DFT results

Crystal  Case  Method  Remark  Mean S-Al ICOHP (added S bonded to 3 Al) [eV]  Mean S-Al bond order ICOBI (added S bonded to 3 Al)
initially bare Al(100), after adsorbing 18.9 S per nm²  1.27 nm² cell  r2SCAN+rVV10  a rebuilt layer, which a real surface needn't reach; from a provisional projection  -4.91  0.67